YPdZnGe2 (I-4m2), neutral germanium-on-palladium antisite (Ge_Pd), 25-site supercell / DFT (r2SCAN) / mean density of states in a window of roughly ±0.4 eV centred on EF: 0.316 states/eV per atom
BeGeAs2 (I-42d), (110) slab, 15.3 Å thick / MS2 (remark: doubtful: it includes the strain energy of another functional's geometry) / surface energy per unit area: 0.98 J/m^2
Ba2AgCu (P2_1/m), (010) slab, 4.6 Å thick / DFT-PBEsol (remark: doubtful) / mean density of states in a window of roughly ±0.2 eV centred on EF: 0.435 states/eV per atom
Mg2YAs2 (P-3m1), (11-20) slab, 10.7 Å thick / r²SCAN+D3(BJ)+SOC / calculated Eg: 0.00 eV
RbKAuSb (P21/m), Ba substituting for Rb, 1 in 8 / DFT (r2SCAN) / unit-cell parameter a: 6.324 Å / lattice constant b: 6.628 Å / c lattice constant: 7.032 Å / ⟨d⟩ from the doped site to its 15 NNs: 3.919 Å / ΔV/V (per-atom volumes): -1.680 %
BaSrGeO4 (P21/m) / DFT-PBEsol / GH: 20.32 GPa / Hill Young's modulus EH: 54.50 GPa / ν (Hill average): 0.341
AgIn3As2S2 (P-4m2), selenium replacing arsenic (Se_As), site fraction 1/8 / vdW-DF-C09 (remark: doubtful: it includes the strain energy of another functional's geometry) / substitution energy: -0.12 eV
Sc4C2Bi (R-3m), tungsten replacing scandium (W_Sc) (site 2 of 2), x_W = 6.25% / DFT (r2SCAN) / unit-cell parameter a: 3.375 Å / c lattice constant: 38.75 Å / ⟨d⟩ from the doped site to its 3 NNs: 2.053 Å / ΔV/V (per-atom volumes): -1.992 %
Hf2Ga2Al (P4/mbm), neutral aluminum vacancy (V_Al), relative to the pure elements, supercell of 40 atoms / DFT-PBEsol / formation enthalpy: 2.01 eV
iridium(III) sulfide (Ir2S3) (Pbcn), (010) slab, 9.0 Å thick / hybrid DFT (HSE06) / conduction band minimum below the vacuum level: 5.17 eV
InGa3P2Sb2 (P-4m2), neutral P-on-In antisite, 32-atom cell / DFT (r2SCAN) / mean outward NN displacement Δr around the defect: -0.129 Å / displacement d_max of the most displaced host atom: 0.134 Å
EuHgPb (P63mc), (10-10) surface, 12.9 Å film / PET-OMat-S (machine-learned potential) / surface energy per unit area: 0.63 J/m^2